Sr2 Zn3 (No. 71) by mBEEF -> density of electronic states g(E) within roughly 0.2 eV on either side of the Fermi level 0.555 states/eV per atom
NbZr2C (Cmcm), +1% biaxial strain in the (010) plane by mBEEF -> density of electronic states g(E) within roughly 0.2 eV on either side of the Fermi level 0.827 states/eV per atom
Al1 Au1 Ga2 Ge2 Sc3 (No. 38) by HSE06 -> density of electronic states g(E) within roughly 0.2 eV on either side of the Fermi level 0.326 states/eV per atom
Cu1 Sb1 Sn2 (No. 160), lattice fixed to that of AuSn<sub>2</sub>Sb by r²SCAN -> density of electronic states g(E) within roughly 0.2 eV on either side of the Fermi level 0.518 states/eV per atom, mean magnitude of the group velocity on the Fermi surface 6.833 10⁵ m/s, direction-averaged Drude plasma frequency 5.618 eV, Drude ħω_p (ab-plane component) 5.394 eV, intraband plasma frequency ω<sub>p</sub> (E ∥ c) 6.041 eV, product of resistivity and electron mean free path, averaged over directions 13.04 10⁻¹⁶ Ω m²